First-principles data

compound, system, method, μ(Mn solute) [μB]
Mn substituting for Al at the Σ5 (210)[001] symmetric tilt grain boundary in L12 Al3Sc, number of solute atoms per unit GB area = 0.89 nm⁻², DFT (LDA), 2.28